First-principles data

We ran DFT-LDA on a neutral Ru-on-Ta antisite in Ta2W2Ru (space group I4/mmm) (25-atom cell) and found that its density of states within about 0.4 eV of the Fermi level is 0.696 states/eV per atom.
We ran DFT (PBEsol) on a manganese-for-rhodium substitution (Mn_Rh) in La2IrRhP2O2 (space group P-4m2, no. 115) (site fraction 1/4) and found that its density of states within about 0.4 eV of the Fermi level is 0.285 states/eV per atom.
We ran BEEF-vdW on a strontium-for-calcium substitution (Sr_Ca) in Ca2RuIr3Si4 (space group P-4m2, no. 115) (site fraction 1/8) and found that its density of states within about 0.4 eV of the Fermi level is 0.457 states/eV per atom.
We ran r2SCAN+rVV10 on Cu2Al5 (space group R-3m, no. 166) and found that its density of states within about 0.4 eV of the Fermi level is 0.325 states/eV per atom.
We ran DFT (r2SCAN) on Rh2Al2Si (space group P-3m1) and found that its density of states within about 0.4 eV of the Fermi level is 0.369 states/eV per atom.
We ran HSE03 on the neutral barium self-interstitial (Ba_i) in Ba5Ge2Bi (space group I4/mcm, no. 140) (32-atom simulation cell) and found that its density of states within about 0.4 eV of the Fermi level is 0.593 states/eV per atom.
When a neutral interstitial boron atom (B_i) in Ti3VC2N2 (space group Cm, no. 8) (32-atom simulation cell) is calculated with HISS, the density of states within about 0.4 eV of the Fermi level is 0.253 states/eV per atom.
We ran DFT (PBEsol) on SrY3Pd4 (space group Cm, no. 8) (remark: doubtful: it relaxed to a cell whose proportions differ from the given one's by over 8%) and found that its density of states within about 0.4 eV of the Fermi level is 0.628 states/eV per atom and its energy of mixing from YPd and SrPd in the Cmcm structure is 42.04 meV/atom.
When a hafnium-for-scandium substitution (Hf_Sc) (site 2 of 3) in Sc5Si6 (space group P2/m, no. 10) (site fraction 1/20) is calculated with hybrid DFT (HSE06), the density of states within about 0.4 eV of the Fermi level is 0.325 states/eV per atom.
When CoMg8 (space group P-62m) is calculated with DFT (r2SCAN), the density of states within about 0.4 eV of the Fermi level is 0.520 states/eV per atom.
We ran hybrid DFT (HSE06) on a neutral arsenic-on-tungsten antisite defect (As_W) in WAs2 (space group C2/m, no. 12) (36-atom simulation cell) and found that its density of states within about 0.4 eV of the Fermi level is 0.280 states/eV per atom.
When a neutral As vacancy in U2AsN2 (space group P-3m1) (30-atom cell) is calculated with DFT (r2SCAN), the density of states within about 0.4 eV of the Fermi level is 0.812 states/eV per atom, the spin polarisation near the Fermi level is 96.63 %, the net spin moment of the cell is 21 μB and the largest spin moment on one atom is 1.486 μB.